Task: estimate the GGA-PBEsol result for tetragonal Ir$_{2}$PtZr [P4/mmm, #123].
Answer: min. optical phonon freq. at Γ (imag. as negative) 132.7 cm-1, phonon resistivity ρ$_{ph}$ perpendicular to c at room temperature 7.786 μΩ·cm, ρ$_{c}$ (phonon-limited, 300 K) 8.610 μΩ·cm, EPC constant λ 0.228 and electron mean free path λ (300 K) 15.54 nm

Task: estimate the PET-OMat-S (machine-learned potential) result for rhombohedral Ag$_{4}$Sb$_{2}$Sr [R$\bar{3}$m, #166] (+1% strain applied along the [11$\bar{2}$0] axis).
Answer: min. optical phonon freq. at Γ (imag. as negative) 40.40 cm-1